WTaSe2Te2 (space group P3m1, #156), neutral Te vacancy (site 3 of 4), 36-atom simulation cell, with respect to the elemental phases | MACE-MPA-0 (machine-learned potential) (remark: doubtful: it includes the strain energy of another functional's geometry) | defect formation energy 2.08 eV
Ti2Co3NiAl10 (space group Amm2) | rMS-RPBEl (remark: doubtful: it includes the strain energy of another functional's geometry) | excess enthalpy over a mechanical mixture of I4/mmm TiNi2Al5 and I4/mmm TiCo2Al5 1.718 meV per atom
PdRh2Mg6 (space group P-3m1, #164) | WC | DOS within ~0.2 eV of EF 0.292 states/eV per atom
HfTiPdCu (space group P4mm), (110) surface, 4.5 Å film | r2SCAN meta-GGA | E_surf 1.79 J/m²